Computed values

With r²SCAN+U, we obtain for Ni4MgO8 (R-3m) a net magnetic moment μ of 0.00 Bohr magnetons per atom.
With HSE, we obtain for SnNa2Cs2Si11As10P2 (Pm) a calculated E_g^dir of 1.99 eV.
Calculations on the (01-17) facet of V5MnCoN7 (P3m1) with r²SCAN yield a specific surface energy of 2.50 J/m2.
Calculations on AuCu16Gd7O32 (P1) with r²SCAN+U yield a mean atomic volume of 11.1 Å³ per atom.